{"formula": "rhombohedral B2NP", "sg": "R3m, no. 160", "case": "(11-20) surface, film thickness 4.4 Å", "xc": "PBE", "work function [eV]": 5.43}